Sc5Pt4Mg (P4/mmm); MACE-MPA-0 (machine-learned potential); Hill-averaged shear modulus GH: 33.12 GPa; VRH Young's modulus: 88.00 GPa; second-order elastic constant C11: 132.0 GPa; second-order elastic constant C12: 86.92 GPa; second-order elastic constant C13: 71.74 GPa; second-order elastic constant C33: 84.15 GPa
PbGeP2 (I-42d); HSE06; calculated VBM–CBM gap: 0.29 eV
Ba2CaB2Se6 (C2/m); r2SCAN; calculated VBM–CBM gap: 2.10 eV
Pd5Si (C2/m); SevenNet-l3i5 (machine-learned potential); bulk modulus: 159 GPa
FePdS2 (P-6m2), uniaxial strain ∥ [0001]: -3%, transverse dimensions constant; r2SCAN; N(E) within ~0.2 eV of EF: 0.510 states/eV per atom; Fermi velocity averaged over the Fermi surface: 4.001 10⁵ m/s; spin polarization ratio near the Fermi energy: 24.56 %; maximum local spin moment: 2.470 μ_B
FeCoIn (P3m1); PBEsol; N(E) within ~0.2 eV of EF: 0.932 states/eV per atom; spin polarization ratio near the Fermi energy: -47.30 %; maximum local spin moment: 2.659 μ_B; magnetocrystalline anisotropy energy (positive for an easy axis): 0.032 meV per atom; Ku: 0.380 MJ/m³; M_orb for the most magnetic atomic species: 0.068 μ_B
LaCuOS (P4/nmm), using the LaCuOSe cell parameters; PBEsol+U; electron band mass: 0.43 m_e
Y2ZrIr3 (P4/mmm); PET-MAD-S 1.6 (machine-learned potential); Hill-averaged shear modulus GH: 37.81 GPa; VRH Young's modulus: 104.2 GPa; second-order elastic constant C11: 167.2 GPa; second-order elastic constant C12: 128.3 GPa; second-order elastic constant C13: 120.7 GPa; second-order elastic constant C33: 204.0 GPa
AgSnGaF6 (P3), on the lattice of InSnGaF6; HSE06+BSE; electron–hole binding energy of the lowest direct excitonic state: 2.728 eV; excitation energy of the lowest-lying bright excitonic state: 3.911 eV
TiSn2 (Fddd); r2SCAN; bulk modulus: 71 GPa
CaAgBi2 (P4/nmm); LDA; bulk modulus: 57 GPa
Mg2ZnSb2 (Ibam); HSE06; calculated VBM–CBM gap: 0.00 eV
MnPdP (Pmmn), ++−− spin pattern; PBEsol; maximum local spin moment: 1.563 μ_B; relative total energy (ferromagnetic start = 0): 124.6 meV per Mn atom; N(E) within ~0.4 eV of EF: 0.807 states/eV per atom
D022 VAl3, shear strain of +3.6% between the [100] and [001] directions; WC; optical reflectance for 589 nm light: 55.16 %; optical constant n at 589 nm: 5.194; 589 nm extinction coefficient: 2.824; optical constant n at 193 nm: 0.858; 193 nm extinction coefficient: 3.140
In2B2NAs3 (Amm2), P = 9 GPa; HSE06; N(E) within ~0.2 eV of EF: 0.244 states/eV per atom
Ti4Ru2Fe4Ir2Zn3Ga (Fmm2), P = 4 GPa; r2SCAN; N(E) within ~0.4 eV of EF: 0.613 states/eV per atom; spin polarization ratio near the Fermi energy: -53.43 %; maximum local spin moment: 2.567 μ_B